DFT results

compound; symmetry; method; result
Si; Cm; r2SCAN; mean Bader effective charge QB of Si 0.00 e
CaScIn2; P4/mmm; r2SCAN; "mean Bader effective charge QB of Ca 1.29 e; mean Bader effective charge QB of Sc 1.36 e; mean Bader effective charge QB of In -1.33 e"
monoclinic PdCu2; C2/m; r2SCAN; "mean Bader effective charge QB of Pd -0.34 e; mean Bader effective charge QB of Cu 0.17 e"
C8H13Cl2N5O4Zn; P-1; r²SCAN+rVV10; "mean Bader effective charge QB of Zn 1.23 e; mean Bader effective charge QB of C 0.95 e; mean Bader effective charge QB of O -1.21 e; mean Bader effective charge QB of N -1.31 e; mean Bader effective charge QB of H 0.31 e; mean Bader effective charge QB of Cl -0.68 e"
cubic LiCa2Al; Fm-3m; r2SCAN; "mean Bader effective charge QB of Li 0.83 e; mean Bader effective charge QB of Ca 1.24 e; mean Bader effective charge QB of Al -3.31 e"
orthorhombic NbBr2Cl2; Immm; r²SCAN+rVV10; "mean Bader effective charge QB of Nb 1.97 e; mean Bader effective charge QB of Br -0.46 e; mean Bader effective charge QB of Cl -0.52 e"
rhombohedral Sr4CaH10; R-3m; r2SCAN; "mean Bader effective charge QB of Sr 1.52 e; mean Bader effective charge QB of Ca 1.54 e; mean Bader effective charge QB of H -0.76 e"
cubic LiScMgPt; F-43m; r2SCAN; "mean Bader effective charge QB of Li 0.82 e; mean Bader effective charge QB of Sc 1.49 e; mean Bader effective charge QB of Mg 1.46 e; mean Bader effective charge QB of Pt -3.77 e"
orthorhombic Ni2AuSn; Pmmn; r2SCAN; "mean Bader effective charge QB of Ni 0.01 e; mean Bader effective charge QB of Au -0.62 e; mean Bader effective charge QB of Sn 0.61 e"
monoclinic CrTa2O5N; Pc; r²SCAN+U; "mean Bader effective charge QB of Cr 1.89 e; mean Bader effective charge QB of Ta 2.96 e; mean Bader effective charge QB of O -1.27 e; mean Bader effective charge QB of N -1.49 e"
monoclinic NaYP2O7 (sodium yttrium pyrophosphate); P21; r2SCAN; "mean Bader effective charge QB of Na 0.90 e; mean Bader effective charge QB of Y 2.38 e; mean Bader effective charge QB of P 3.89 e; mean Bader effective charge QB of O -1.58 e"
Sr2Ni5Ge4; C2/m; r2SCAN; "mean Bader effective charge QB of Sr 1.39 e; mean Bader effective charge QB of Ni -0.25 e; mean Bader effective charge QB of Ge -0.38 e"
tetragonal Rh2MnIn; P4/mmm; r2SCAN; "mean Bader effective charge QB of Rh -0.75 e; mean Bader effective charge QB of Mn 0.84 e; mean Bader effective charge QB of In 0.65 e"
BaPd2Zn2; I4/mmm; r2SCAN; "mean Bader effective charge QB of Ba 1.28 e; mean Bader effective charge QB of Pd -0.66 e; mean Bader effective charge QB of Zn 0.02 e"
tetragonal HgInAlTe4; I-4; r²SCAN+rVV10; "mean Bader effective charge QB of Hg 0.16 e; mean Bader effective charge QB of In 0.81 e; mean Bader effective charge QB of Al 1.98 e; mean Bader effective charge QB of Te -0.74 e"
rhombohedral ZrH2S; R3m; r2SCAN; "mean Bader effective charge QB of Zr 2.09 e; mean Bader effective charge QB of H -0.52 e; mean Bader effective charge QB of S -1.06 e"
rhombohedral Rb2LiPdBr6; R-3m; r²SCAN+rVV10; "mean Bader effective charge QB of Rb 0.87 e; mean Bader effective charge QB of Li 0.90 e; mean Bader effective charge QB of Pd 0.67 e; mean Bader effective charge QB of Br -0.55 e"
rhombohedral Na3Tl3MgI8; R-3m; r²SCAN+rVV10; "mean Bader effective charge QB of Na 0.86 e; mean Bader effective charge QB of Tl 0.60 e; mean Bader effective charge QB of Mg 1.68 e; mean Bader effective charge QB of I -0.76 e"
orthorhombic NaAlF4 (sodium tetrafluoroaluminate); Cmcm; r2SCAN; "mean Bader effective charge QB of Na 0.91 e; mean Bader effective charge QB of Al 2.65 e; mean Bader effective charge QB of F -0.89 e"
tetragonal Cs2BaTa2O7; I4/mmm; r2SCAN; "mean Bader effective charge QB of Cs 0.85 e; mean Bader effective charge QB of Ba 1.58 e; mean Bader effective charge QB of Ta 2.98 e; mean Bader effective charge QB of O -1.32 e"
CaLaAgAl; F-43m; r2SCAN; "mean Bader effective charge QB of Ca 1.33 e; mean Bader effective charge QB of La 1.22 e; mean Bader effective charge QB of Ag -1.18 e; mean Bader effective charge QB of Al -1.37 e"
monoclinic Sc3SnTe2; C2/m; r²SCAN+rVV10; "mean Bader effective charge QB of Sc 1.54 e; mean Bader effective charge QB of Sn -1.81 e; mean Bader effective charge QB of Te -1.40 e"
monoclinic MnCo2; C2/m; r2SCAN; "mean Bader effective charge QB of Mn 0.37 e; mean Bader effective charge QB of Co -0.19 e"
tetragonal BaAuAl6; P4/mmm; r2SCAN; "mean Bader effective charge QB of Ba 1.10 e; mean Bader effective charge QB of Au -3.49 e; mean Bader effective charge QB of Al 0.40 e"
2H-VS2; P63/mmc; r²SCAN+rVV10; "mean Bader effective charge QB of V 1.51 e; mean Bader effective charge QB of S -0.76 e"
AlPoI; P21/c; r²SCAN+rVV10; "mean Bader effective charge QB of Al 1.88 e; mean Bader effective charge QB of Po -1.14 e; mean Bader effective charge QB of I -0.74 e"
tetragonal Ba2ZnO2F2; I4/mmm; r2SCAN; "mean Bader effective charge QB of Ba 1.60 e; mean Bader effective charge QB of Zn 1.30 e; mean Bader effective charge QB of O -1.38 e; mean Bader effective charge QB of F -0.87 e"
hexagonal CaLaPd4Sn2; P-6m2; r2SCAN; "mean Bader effective charge QB of Ca 1.41 e; mean Bader effective charge QB of La 1.59 e; mean Bader effective charge QB of Pd -0.82 e; mean Bader effective charge QB of Sn 0.14 e"
hexagonal YPt3Zn2; P6/mmm; r2SCAN; "mean Bader effective charge QB of Y 1.89 e; mean Bader effective charge QB of Pt -0.90 e; mean Bader effective charge QB of Zn 0.40 e"
Li5ScPd6; Cmmm; r2SCAN; "mean Bader effective charge QB of Li 0.85 e; mean Bader effective charge QB of Sc 1.58 e; mean Bader effective charge QB of Pd -0.97 e"
cubic ZrCuAgAl; F-43m; r2SCAN; "mean Bader effective charge QB of Zr 1.51 e; mean Bader effective charge QB of Cu -0.95 e; mean Bader effective charge QB of Ag -1.31 e; mean Bader effective charge QB of Al 0.75 e"
Rb2Na2OsO6; C2/m; r2SCAN; "mean Bader effective charge QB of Rb 0.87 e; mean Bader effective charge QB of Na 0.88 e; mean Bader effective charge QB of Os 2.97 e; mean Bader effective charge QB of O -1.08 e"